First-principles data

compound, symmetry, system, theory, remark, result
alpha-Al2O3, "R-3c, no. 167", "C-Hf pair (C_Al–Hf_Al), +1 charge state, S = 1/2, symmetry close to C3", PBEsol on HSE06 geometries, this charge is never the stable one, spin population summed over all Al atoms 0.05 electrons; spin population summed over all C atoms 0.63 electrons; spin population summed over all Hf atoms 0.01 electrons; spin population summed over all O atoms 0.31 electrons
wurtzite AlN, P63mc, "O on N's site next to Ti on Al's site, charge -1, spin 3/2, about C1 symmetry", PBEsol on HSE06 geometries, -, spin population summed over all Al atoms 0.64 electrons; spin population summed over all N atoms 0.47 electrons; spin population summed over all O atoms 0.13 electrons; spin population summed over all Ti atoms 1.76 electrons